Calculated properties

* Li8Nb7O24Ta (space group R3): DFT-r2SCAN shear modulus 70 GPa, Young's modulus 176 GPa
* TiWO5 (space group P-1): r2SCAN+U static permittivity 38
* FLu3O4 (space group C2/m): DFT-r2SCAN density 9.91 g/cm³, cohesive energy 7.06 eV/atom
* NiO6PtRh2 (space group R3): r2SCAN+U bulk modulus 231 GPa
* GeSn3Te4 (space group R3m), temperature: 600, bands: hse06, carriers: electrons, doping: 19: perturbation theory (r2SCAN) electronic permittivity, as AMSET was given it 35.5
* Al3CoO6 (space group R3): DFT-r2SCAN shear modulus 164 GPa, Young's modulus 405 GPa
* GeOScTi2 (space group Cmcm): a learned potential, on a structure that the potential relaxed and DFT didn't volume by a learned potential, on a structure that it relaxed and DFT didn't 14.09 Å³ per atom, formation energy by a learned potential, on a structure that it relaxed and DFT didn't -1.542 eV per atom, energy above rivals by a learned potential, on a structure that it relaxed and DFT didn't 180 meV per atom
* CuPd3Zn5 (space group C2/m): DFT-r2SCAN width of the hyperbolic range of photon energy 0.00 eV, chroma C* 22, lightness L* 83, redness a* 3, yellowness b* 21, least plasma energy over polarisations 5.80 eV
* Pb2Te7O16 (space group C2), (100) surface: DFT-r2SCAN surface energy 0.3 J/m2
* Pd2SrZn2 (space group I4/mmm): DFT-r2SCAN energy of formation -0.6 eV/atom
* BeSiP2 (space group P-4m2), (101) surface: DFT-r2SCAN (remark: may be polar) surface energy 1.5 J/m2
* Cd2HgMgS4 (space group I-42m): r2SCAN+rVV10 lattice thermal conductivity along a at 300 K by the Boltzmann equation in r2SCAN 2.10 W/(m K), lattice thermal conductivity along b at 300 K by the Boltzmann equation in r2SCAN 2.10 W/(m K), lattice thermal conductivity along c at 300 K by the Boltzmann equation in r2SCAN 1.64 W/(m K), free path beyond which half of the heat is carried at 300 K by the Boltzmann equation in r2SCAN 28.5 nm, mean lattice thermal conductivity with one isotope of each element at 300 K by the Boltzmann equation in r2SCAN 1.98 W/(m K), share of the heat-carrying phonons' scattering that is by four-phonon collisions at 300 K by the Boltzmann equation in r2SCAN 34.7 %
* S4SrTb2 (space group Pnma): r2SCAN+rVV10 (remark: 4f levels left out) theoretical Kane energy of the transition across the least direct gap 0.00 eV
* (10-14) CW3 surface (space group R-3c): DFT-r2SCAN surface energy 2.9 J/m2
* Al2As4GeZn (space group I-42m): DFT-HSE06 theoretical band gap 1.6 eV
* (331) AlLi2Tl surface (space group F-43m): DFT-r2SCAN surface energy 0.6 J/m2